Ni5GeBi (space group I4/mmm) / DFT-LDA / mass per unit volume 11.00 g/cm³ / D(E_F) 0.70 per eV per atom
orthorhombic Cs6Li5AlAs2Te2Se2 (space group Pma2) / r2SCAN+rVV10 / mass per unit volume 4.34 g/cm³ / E_hull (compound itself excluded from the hull) 14 meV per atom / cohesive energy 2.98 eV per atom
monoclinic MnAl2 (space group C2/c) / r2SCAN meta-GGA / mass per unit volume 4.27 g/cm³ / E_hull (compound itself excluded from the hull) 32 meV per atom / cohesive energy 3.70 eV per atom / D(E_F) 0.34 per eV per atom
monoclinic Pd4S (space group C2/m) / r2SCAN meta-GGA / mass per unit volume 9.57 g/cm³ / cohesive energy 4.03 eV per atom / D(E_F) 0.597 per eV per atom [observed: Pd4S (P-421c): density 10.27 g/cm³ (single crystal, 298 K)]
monoclinic Ba11Sb4Te5 (space group Cc) / r2SCAN+rVV10 / mass per unit volume 5.20 g/cm³ / E_hull (compound itself excluded from the hull) 59 meV per atom
NaSc36As32Te8 (space group C2/m) / r2SCAN+rVV10 / mass per unit volume 4.98 g/cm³ / E_hull (compound itself excluded from the hull) 64 meV per atom / cohesive energy 5.01 eV per atom / D(E_F) 0.21 per eV per atom
hexagonal Ni2SbTe2 (space group P6_3/mmc) / r2SCAN+rVV10 / mass per unit volume 7.88 g/cm³ / E_hull (compound itself excluded from the hull) -29 meV per atom / cohesive energy 3.81 eV per atom / D(E_F) 0.43 per eV per atom
monoclinic PtGeSe4 (space group P2/m) / r2SCAN+D4 / mass per unit volume 7.20 g/cm³ / E_hull (compound itself excluded from the hull) 8 meV per atom
triclinic Fe2N (space group P-1) / r2SCAN meta-GGA / mass per unit volume 6.81 g/cm³ / E_hull (compound itself excluded from the hull) 88 meV per atom / cohesive energy 4.73 eV per atom / D(E_F) 0.47 per eV per atom [observed: Fe2N (phase not stated): density 7.08 g/cm³ (X-ray density)]
MgGaON (space group Pca21) / r2SCAN meta-GGA / mass per unit volume 4.39 g/cm³ / E_hull (compound itself excluded from the hull) 131 meV per atom / cohesive energy 4.73 eV per atom
trigonal Cd3W4Se8Cl6 (space group P312) / r2SCAN meta-GGA / mass per unit volume 6.08 g/cm³ / E_hull (compound itself excluded from the hull) 6 meV per atom / cohesive energy 3.94 eV per atom
rhombohedral CdSnS2 (space group R-3m) / r2SCAN+rVV10 / mass per unit volume 5.53 g/cm³ / E_hull (compound itself excluded from the hull) 85 meV per atom / cohesive energy 3.31 eV per atom
monoclinic GeO(SeO4) (space group C2/c) / r2SCAN meta-GGA / mass per unit volume 4.54 g/cm³ / E_hull (compound itself excluded from the hull) 115 meV per atom / cohesive energy 3.95 eV per atom
cubic Pt7Ge (space group Fm-3m) / r2SCAN meta-GGA / mass per unit volume 19.55 g/cm³ / E_hull (compound itself excluded from the hull) 37 meV per atom / cohesive energy 5.58 eV per atom / D(E_F) 1.12 per eV per atom
orthorhombic NaLiBa2B12Se2 (space group C222_1) / r2SCAN meta-GGA / mass per unit volume 3.93 g/cm³ / E_hull (compound itself excluded from the hull) 40 meV per atom / cohesive energy 5.43 eV per atom
Hf3Ga2B4 (space group P-6m2) / r2SCAN meta-GGA / mass per unit volume 10.06 g/cm³ / E_hull (compound itself excluded from the hull) 106 meV per atom / cohesive energy 6.28 eV per atom / D(E_F) 0.34 per eV per atom
rhombohedral Li2Ni5O6 (space group R-3m) / r2SCAN+U+rVV10 / mass per unit volume 5.87 g/cm³ / E_hull (compound itself excluded from the hull) 28 meV per atom
orthorhombic K2AuBi (space group Cmcm) / r2SCAN meta-GGA / mass per unit volume 5.66 g/cm³ / E_hull (compound itself excluded from the hull) -29 meV per atom / cohesive energy 2.38 eV per atom
cubic Co2Sc2O7 (space group Fd-3m) / r2SCAN meta-GGA / mass per unit volume 5.00 g/cm³ / E_hull (compound itself excluded from the hull) 23 meV per atom / cohesive energy 5.74 eV per atom
orthorhombic Th3Os4Si4 (space group Immm) / r2SCAN meta-GGA / mass per unit volume 12.35 g/cm³ / E_hull (compound itself excluded from the hull) 45 meV per atom / cohesive energy 7.00 eV per atom / D(E_F) 0.58 per eV per atom
monoclinic CoW31N48 (space group Cm) / r2SCAN meta-GGA / mass per unit volume 12.30 g/cm³ / E_hull (compound itself excluded from the hull) 30 meV per atom / cohesive energy 6.53 eV per atom / D(E_F) 0.07 per eV per atom
orthorhombic RhSn10Ge4SbO32 (space group Fmmm) / r2SCAN meta-GGA / mass per unit volume 6.79 g/cm³ / E_hull (compound itself excluded from the hull) 39 meV per atom / cohesive energy 4.81 eV per atom
tetragonal CoCu3Al4 (space group P4/mmm) / r2SCAN meta-GGA / mass per unit volume 5.93 g/cm³ / E_hull (compound itself excluded from the hull) 21 meV per atom / cohesive energy 4.15 eV per atom / D(E_F) 0.16 per eV per atom
cubic double perovskite Sr2MgMoO6 / r2SCAN meta-GGA / mass per unit volume 5.28 g/cm³ / cohesive energy 5.69 eV per atom
Nb6C3N2 (space group C2/m) / r2SCAN meta-GGA / mass per unit volume 7.84 g/cm³ / cohesive energy 7.33 eV per atom / D(E_F) 0.378 per eV per atom
Pd2Se (space group I4/mmm) / r2SCAN meta-GGA / mass per unit volume 7.81 g/cm³ / cohesive energy 3.59 eV per atom / D(E_F) 0.65 per eV per atom
triclinic La2LuMgSi2O9F (space group P1) / r2SCAN meta-GGA / mass per unit volume 5.47 g/cm³ / E_hull (compound itself excluded from the hull) 46 meV per atom / cohesive energy 6.62 eV per atom
hexagonal CuSiO3 (space group P6_3/m) / r2SCAN+U+rVV10 / mass per unit volume 3.53 g/cm³ / E_hull (compound itself excluded from the hull) 61 meV per atom
cubic La3GaN (space group Pm-3m) / r2SCAN meta-GGA / mass per unit volume 6.38 g/cm³ / E_hull (compound itself excluded from the hull) -34 meV per atom / cohesive energy 4.84 eV per atom / D(E_F) 0.45 per eV per atom
orthorhombic Sc7GeS5 (space group Cmcm) / r2SCAN+rVV10 / mass per unit volume 3.80 g/cm³ / E_hull (compound itself excluded from the hull) 15 meV per atom / cohesive energy 5.61 eV per atom / D(E_F) 0.59 per eV per atom
monoclinic CaSc7In8Te16 (space group C2/m) / r2SCAN+rVV10 / mass per unit volume 5.71 g/cm³ / E_hull (compound itself excluded from the hull) 41 meV per atom / cohesive energy 3.90 eV per atom / D(E_F) 0.18 per eV per atom
trigonal Zr11C10O2 (space group P-3m1) / r2SCAN meta-GGA / mass per unit volume 6.48 g/cm³ / E_hull (compound itself excluded from the hull) 40 meV per atom / cohesive energy 7.60 eV per atom / D(E_F) 0.10 per eV per atom